DFT results

- Ca2Zn2SO3 (space group Pmm2): r²SCAN+rVV10 (remark: doubtful: it includes the strain energy of another functional's geometry) formation energy referenced to the Pmmn phases of CaZnO2 and CaZnS2 177.9 meV per atom